DFT results

With r2SCAN, we obtain for Ge<sub>2</sub>Sc<sub>5</sub>Sn<sub>2</sub> (No. 64) a volume per atom of 22 Å³/atom.